Computed values

[TM] CsRbHfBr6 (I-4, No. 82) (remark: doubtful): E_form = -1.90 eV/atom
[DFT-PBEsol] Cd3ZnTe4 (Pmm2, No. 25): v_t (polycrystal) = 1.656 km s⁻¹, θ_D from elastic constants = 173.4 K
[HISS] HgP2 (C2/m): volume per atom = 22.3 Å³/atom
[DFT-PBEsol] ZrSe (P4/nmm, No. 129) (remark: doubtful): average Fermi velocity = 3.142 10⁵ m/s
[DFT-PBEsol] Ca6Se3O2 (C2/m, No. 12), +1% (001) biaxial strain, out-of-plane dimension fixed: minimum optical phonon frequency ω_min at the Γ point (imaginary modes negative) = 47.06 cm-1
[DFT-HSE06] La4Se3S (Pm-3m, No. 221) (remark: doubtful: the k-mesh, or the interpolation on it, may be too coarse): DOS within ~0.2 eV of E_F = 0.598 states/eV per atom
[SevenNet-l3i5 (machine-learned potential)] YPbO2Cl (I4mm, No. 107): E_form = -2.28 eV/atom
[DFT-r2SCAN] 1T-PdSe2 (P-3m1), +1.5% shear strain between [0001] and [1-100]: DOS within ~0.2 eV of E_F = 0.371 states/eV per atom, average Fermi velocity = 5.019 10⁵ m/s, energy difference ΔE with respect to the unstrained lattice = 0.211 meV atom⁻¹, τ = 0.204 GPa